DFT results

We ran MACE-MPA-0 (machine-learned potential) on LiAgO [Cmmm] and found that its Debye temperature from elastic wave velocities is 364.2 K.
We ran r²SCAN on HgAl4Sb4S [R3m] and found that its Debye temperature from elastic wave velocities is 266.6 K.
We ran GGA-PBEsol on Li2SiSe3 [Cc] and found that its Debye temperature from elastic wave velocities is 219.5 K.
We ran GGA-PBEsol on AuPb [P21/m] and found that its Debye temperature from elastic wave velocities is 118.3 K.
When TiPtZn [Cmcm] is calculated with HSE, the Debye temperature from elastic wave velocities is 295.6 K.
We ran optB88-vdW on BaSrBiI [R3m] and found that its Debye temperature from elastic wave velocities is 147.6 K.
We ran GGA-PBEsol on TaRh₂Ni [P4/mmm] and found that its Debye temperature from elastic wave velocities is 440.2 K.
We ran GGA-PBEsol on Pb₄CdS₅ [R3̄m] and found that its Debye temperature from elastic wave velocities is 218.1 K.
We ran HSE on In₂PdNi [P4/mmm] and found that its Debye temperature from elastic wave velocities is 272.9 K.
When MgOsO4 [P2/c] is calculated with MACE-MPA-0 (machine-learned potential), the Debye temperature from elastic wave velocities is 413.0 K.
When Zr₂GaC [R3m] is calculated with GGA-PBEsol, the Debye temperature from elastic wave velocities is 472.0 K.
When ZnTl₂SiP₄ [I4̄2m] is calculated with GGA-PBEsol, the Debye temperature from elastic wave velocities is 293.0 K.